Simulation summary

crystal  space group  theory  result
La₄CO₃  P2/c, no. 13  r²SCAN  states at the Fermi level per eV per atom of its element (La 5d) 0.46; states at the Fermi level per eV per atom of its element (La 4f) 0.089; states at the Fermi level per eV per atom of its element (C 2p) 0.11; states at the Fermi level per eV per atom of its element (O 2p) 0.037
AgNiTiS3  P21/m  r²SCAN  states at the Fermi level per eV per atom of its element (Ag 4d) 0.061; states at the Fermi level per eV per atom of its element (Ni 3d) 1.39; states at the Fermi level per eV per atom of its element (Ti 3d) 0.31; states at the Fermi level per eV per atom of its element (S 3p) 0.24
HfTa₂Ga₄  I4/mmm, no. 139  r²SCAN  states at the Fermi level per eV per atom of its element (Hf 5d) 0.41; states at the Fermi level per eV per atom of its element (Ta 5d) 0.36; states at the Fermi level per eV per atom of its element (Ga 4s) 0.021; states at the Fermi level per eV per atom of its element (Ga 4p) 0.058
BaIr₃Ga₂  P6/mmm, no. 191  r²SCAN  states at the Fermi level per eV per atom of its element (Ba 5d) 0.22; states at the Fermi level per eV per atom of its element (Ir 5d) 0.65; states at the Fermi level per eV per atom of its element (Ga 4s) 0.049; states at the Fermi level per eV per atom of its element (Ga 4p) 0.26
Sc₁₂ZrAl₃  P4/mmm, no. 123  r²SCAN  states at the Fermi level per eV per atom of its element (Sc 3d) 0.81; states at the Fermi level per eV per atom of its element (Zr 4d) 1.64; states at the Fermi level per eV per atom of its element (Al 3p) 0.19
W2NiB2  P4/mbm  r²SCAN  states at the Fermi level per eV per atom of its element (W 5d) 0.55; states at the Fermi level per eV per atom of its element (Ni 3d) 0.43; states at the Fermi level per eV per atom of its element (B 2p) 0.070
Sc4CP  C2/c  r²SCAN  states at the Fermi level per eV per atom of its element (Sc 3d) 0.74; states at the Fermi level per eV per atom of its element (C 2p) 0.062; states at the Fermi level per eV per atom of its element (P 3p) 0.037
Sb5Se5S2  C2/m  r2SCAN+rVV10  states at the Fermi level per eV per atom of its element (Sb 5s) 0.008; states at the Fermi level per eV per atom of its element (Sb 5p) 0.31; states at the Fermi level per eV per atom of its element (Se 4p) 0.055; states at the Fermi level per eV per atom of its element (S 3p) 0.061
CrPd₄Pt  Pmmm, no. 47  r²SCAN  states at the Fermi level per eV per atom of its element (Cr 3d) 1.46; states at the Fermi level per eV per atom of its element (Pd 4d) 1.19; states at the Fermi level per eV per atom of its element (Pt 5d) 1.99
ScNiZn₄  C2/m, no. 12  r²SCAN  states at the Fermi level per eV per atom of its element (Sc 3d) 0.81; states at the Fermi level per eV per atom of its element (Ni 3d) 0.38; states at the Fermi level per eV per atom of its element (Zn 3d) 0.008
LaYAu₂Si₂  P-3m1, no. 164  r²SCAN  states at the Fermi level per eV per atom of its element (La 5d) 0.82; states at the Fermi level per eV per atom of its element (La 4f) 0.043; states at the Fermi level per eV per atom of its element (Y 4d) 0.54; states at the Fermi level per eV per atom of its element (Au 5d) 0.049; states at the Fermi level per eV per atom of its element (Si 3p) 0.17
MgInAl  C2/m, no. 12  r²SCAN  states at the Fermi level per eV per atom of its element (In 5s) 0.11; states at the Fermi level per eV per atom of its element (In 5p) 0.42; states at the Fermi level per eV per atom of its element (Al 3p) 0.35